First-principles data

K2Pd2CoS4 [Fmmm]; GGA-PBEsol; net spin moment: 0.1 μB/atom
CaIrPtSi2 [P4/nmm], neutral Si interstitial, 30-atom cell; rMS-RPBEl; density of states within about 0.4 eV of the Fermi energy: 0.304 states/eV per atom